H-covered Si(001)-2×1, reaction SiH4(g) + H* → SiH3* + H2(g) (exchange with a surface group; the molecule's Si atom gives one of its own H atoms to the leaving group, and takes the surface's) at a surface Si atom, 2.36 nm² cell by r2SCAN+rVV10 (remark: not checked against measurements) → E_a from the adsorbed state 2.40 eV, transition state energy with respect to the isolated reactants 2.21 eV, reverse barrier height with respect to the products in their adsorbed state 2.40 eV, overall kinetic barrier for reaction and desorption (largest cumulative climb between any state and a later one) 2.40 eV
SiOCH, modeled as methylated amorphous SiO₂ with 2.8 Si-CH₃ and 1.4 OH per nm², reaction OH* + Si(OH)(OtBu)3 → C12H27O4Si* + H2O (Si(OH)(OtBu)3 = tris(tert-butoxy)(hydroxy)silane), 1.45 nm² supercell by r2SCAN+rVV10 (remark: this method missed its lab check on barriers; one patch of a glass that a learned potential made; the slab may have a lower form) → activation barrier relative to the adsorbed state 1.49 eV, TS energy relative to separated reactants 0.40 eV
otherwise H-covered Si(001)-2×1, with its top two layers of Ge, reaction Cl* + H* → HCl(g) (recombinative desorption) at neighbouring atoms of two dimers in one row (Ge-Cl and Ge-H), 2.36 nm² surface cell by HSE06-D3(BJ)//r2SCAN+rVV10 (remark: r2SCAN+rVV10 missed its lab check on barriers; the saddle may be that of another motion) → reaction barrier 2.04 eV, reverse barrier height with respect to the products in their adsorbed state 0.01 eV, overall kinetic barrier for reaction and desorption (largest cumulative climb between any state and a later one) 2.41 eV
pristine (0001) facet of β-phase Si₃N₄, etch step CHF3(g) → CHF (on 1 N) + 2 F (each on 1 Si), with the surface's Si-N parted (CHF3 breaking its C-F bond), 1.50 nm² surface cell by HSE06-D3(BJ)//r2SCAN+rVV10 (remark: not checked against measurements; the surface is metastable, as it has a lower form) → reaction barrier relative to the initial structure of the pathway 0.25 eV, barrier height relative to the separated reactants -0.52 eV, ΔE‡_rev 4.90 eV